r²SCAN+U predicts that Ba2CoTiO6 (C2/m) has a mean vibrational wavenumber of the Ba sublattice of 101 cm-1, a mean vibrational wavenumber of the Co sublattice of 273 cm-1, a mean vibrational wavenumber of the Ti sublattice of 317 cm-1 and a mean vibrational wavenumber of the O sublattice of 385 cm-1.
r2SCAN predicts that orthorhombic TiNiSi (Pnma) has a root-mean-square displacement of silicon atoms along a at 298 K of 0.062 Å, an rms displacement u_rms of Si along [010] at T = 298 K of 0.060 Å and a u_rms of Si along c at 298 K of 0.066 Å.
r2SCAN gives Ba5Nb2O10 (Cmc2_1) a calculated band gap of 3.20 eV.
r²SCAN+rVV10 gives Nb2Te3 (C2/m) a root-mean-square displacement of niobium atoms along a at 298 K of 0.088 Å, an rms displacement u_rms of Nb along [010] at T = 298 K of 0.097 Å, a u_rms of Nb along c at 298 K of 0.074 Å, a root-mean-square displacement of tellurium atoms along a at 298 K of 0.091 Å, an rms displacement u_rms of Te along [010] at T = 298 K of 0.080 Å and a u_rms of Te along c at 298 K of 0.082 Å.
HSE06 + spin-orbit coupling gives marcasite-type ruthenium diarsenide (Pnnm) a ratio of electrical conductivity to relaxation time at 600 K without doping of 0.00088 ×10¹⁸ per Ω m s and a ratio of electrical conductivity to relaxation time at 900 K without doping of 0.039 ×10¹⁸ per Ω m s.
r2SCAN predicts that TiFeRuGe (F-43m) has an average longitudinal optical (LO) phonon energy of 43 meV.
HSE06 gives conduction electrons in NaEr(PO4)F (C2/m) a Seebeck coefficient at 600 K and a carrier concentration of 1e+18 cm⁻³ of -492 uV/K, a Seebeck coefficient at 600 K and a carrier concentration of 1e+19 cm⁻³ of -297 uV/K and a Seebeck coefficient at 600 K and a carrier concentration of 1e+20 cm⁻³ of -123 uV/K.
r2SCAN predicts that ErMoO4Br (P-1) has an electronic part of the relative permittivity (εel) of 3.78, an ionic contribution to the dielectric constant of 6.16, a refractive index of 1.95, a double refraction of 0.092, an electronic zero-frequency reflectivity R(0) of 0.103 and an electronic contribution to the polarizability of 14.0 Å³ per formula unit.
r2SCAN predicts that Zn4MnOS4 (Cm) (at 300 K) has a lattice thermal conductivity along the a axis within a single 100 nm grain of 5.1 W/mK, a single-grain lattice thermal conductivity κl (b axis, 100 nm grain) of 5.7 W/mK and a single-grain lattice thermal conductivity κl (c axis, 100 nm grain) of 4.8 W/mK.
r2SCAN gives CsAlO2 (Fd-3m) (remark: without LO-TO splitting) a highest phonon wavenumber at q = 0 (without LO–TO splitting) of 902 cm-1.
r2SCAN gives La3SiN4F (Pnma) a strongest IR peak position of 827 cm-1, an IR intensity of the most intense mode of 1680 km/mol, a total integrated IR intensity of 11721 km/mol and a highest longitudinal-optic (LO) polar mode frequency of 899 cm-1.
r2SCAN predicts that Ti2BN (Cmcm) has a SC gap of 0.050 meV, a relative spread of the superconducting gap of 250 %, a superconducting London penetration depth of 61 nm, a SC coherence length (ξ) of 1200 nm, a phonon-enhanced Sommerfeld coefficient of 4.8 mJ/(K² mol of formula units) and a spin-summed density of states at the Fermi energy of 0.37 per eV per atom.
r²SCAN+rVV10 predicts that Ba2BiInSe5 (Cmc2_1) has a calculated minimum vertical gap between the valence and conduction bands of 1.66 eV and a calculated Eg (with SOC) of 1.31 eV. As measured, it has a band gap of 1.4 eV.
r2SCAN predicts that InGeNbO6 (P4_2nm) has a centre wavenumber of the strongest Raman band of 621 cm-1, a % of total integrated Raman intensity in the dominant peak of 14, an absolute Raman efficiency of the dominant peak of 100 ×10⁻⁹ per cm per sr, a differential Raman cross section per unit volume summed over all lines of 730 ×10⁻⁹ per cm per sr and an average ion-clamped dielectric constant of 4.85.
r2SCAN gives lanthanum oxytelluride (P6_3/mmc) (at 300 K) a lattice contribution to the thermal conductivity of 7.2 W/mK, a κ_lat without phonon-isotope scattering of 7.3 W/mK, a κL at 100 nm grain size of 4.6 W/mK, a phononic thermal diffusivity of 4.4 mm²/s, a volumetric heat capacity at constant volume of 1.66 MJ/(m³ K) and a heat-capacity-weighted mean anharmonic linewidth relative to frequency (%) of 2.3.
r2SCAN predicts that MoRh2Zn (P4/mmm) has a plasma energy ħω_p along a of 6.6 eV and a plasma energy along the c axis of 6.3 eV.